## Rb2PdSSe (Imm2), (100) surface, 5.6 Å film
DFT (r2SCAN) results
work function: 2.99 eV

## InGa2P2As (P3m1, no. 156)
DFT-LDA results
calculated widest DOS gap near the Fermi level EF: 0.397 eV
calculated HOMO-LUMO energy gap ΔEHL: 0.397 eV

## YbAu2Si2, (100) film, about 11 Å thick, with Ni for the outermost Au
DFT (r2SCAN) results
density of states N(E) averaged over approximately EF ± 0.2 eV: 0.449 states/eV per atom

## Ge6S3Se2Te (Cm, no. 8)
DFT (PBEsol) results
formation energy: -0.22 eV/atom